First-principles data

* Mg2AgAl2 in C2/m: DFT (r2SCAN) DOS(EF) 0.30 per eV per atom
* La2Mg5 in Ibam, #72: DFT (r2SCAN) ωp 1.71 eV, rms Fermi velocity ⟨v_F²⟩^(1/2) 2.66 ×10⁵ m/s, product of electrical resistivity ρ and carrier mean free path λ 49.4 ×10⁻¹⁶ Ω m², smallest intraband plasma frequency 1.67 eV, Drude plasma energy (maximum over directions) 1.74 eV, best-axis ρλ 48.4 ×10⁻¹⁶ Ω m²
* Ti3NiPt2Ga2Al in Amm2: DFT (r2SCAN) atomic volume 14.9 Å3/atom
* Bi2Cu5B4O14 in P-1: r2SCAN+U Bi 6s electron count per atom (filled states) 1.7, bismuth 6s band centre (filled states only, valence band top at zero) -8.55 eV, Bi 6p electron count per atom (filled states) 1.4, bismuth 6p band centre (filled states only, valence band top at zero) -3.57 eV, Cu 3d electron count per atom (filled states) 9.2, copper 3d band centre (filled states only, valence band top at zero) -3.30 eV
* Ag3InF6 in P21/c: r2SCAN shifted to the HSE06 gap refractive index extrapolated to infinite wavelength 1.67, high-frequency dielectric constant 2.77, optical constant n at 589 nm 1.69, long-wavelength Δn 0.019, 589 nm birefringence 0.021, threshold energy for direct absorption of 1 per micrometer 3.36 eV
* H6Na3Rh in Pnma, #62: DFT (r2SCAN) shear elastic modulus 18.6 GPa, Young's modulus E 46.3 GPa, Poisson's coefficient ν 0.25, ρ 2.58 g/cm³, bulk modulus B 30.3 GPa, Ranganathan–Ostoja-Starzewski anisotropy index 0.40
* BaInNi in C2/m, #12: DFT (r2SCAN) Re(ε) at 633 nm -3.2, imaginary part of the relative permittivity at 633 nm 12
* Sc7Zr in Pmm2: DFT (r2SCAN) DOS(EF) 0.85 per eV per atom